Computed values

Ag2PdF4 [I4/mmm] / HSE06 / theoretical least direct gap: 3.63 eV / theoretical band gap with spin-orbit coupling: 3.24 eV
cubic PdRhTa$_{6}$ [#200] / r2SCAN / states at the Fermi level: 0.63 per eV per atom
monoclinic C$_{7}$H$_{9}$N$_{3}$S [#14] / r2SCAN+rVV10 / formation energy: -0.03 eV/atom
LaAc(BO3)2 [C2/c] / HSE06 / theoretical band gap: 6.23 eV
triclinic Am$_{3}$Si$_{2}$B$_{6}$O$_{16}$ [#2] / r2SCAN / cohesive energy: 6.49 eV/atom / density: 6.35 g/cm³ / formation energy with spin-orbit coupling: -2.803 eV/atom
monoclinic In$_{3}$K$_{2}$CsCl$_{6}$ [#12] / r2SCAN+rVV10 / volume: 32.4 Å³/atom
orthorhombic AgTl$_{2}$Br$_{2}$Cl$_{2}$ [#25] / r2SCAN+rVV10 / formation energy: -0.79 eV/atom
LaYNpO6 [P-31c] / r2SCAN+U / sizes of spin moments (with spin-orbit coupling, Np): 0.97 μB / net spin moment (with spin-orbit coupling): 0.94 μB per formula unit
C16H18N2O [P-1] / r2SCAN+rVV10 / volume: 8.9 Å³/atom
AgIrCl6 [C2] / HSE06 / theoretical band gap: 0.91 eV
orthorhombic AlYC [#63] / r2SCAN+rVV10 / permittivity at 633 nm (ε1): 7.3 / permittivity at 633 nm (ε2): 13
triclinic C$_{7}$H$_{5}$CuN$_{5}$O$_{3}$ [#2] / r2SCAN+rVV10 shifted to the HSE06 gap / refractive index at 589 nm (at 22° from c): 1.47 / refractive index at 589 nm (at 47° from a): 1.75 / refractive index at 589 nm (at 35° from b): 2.02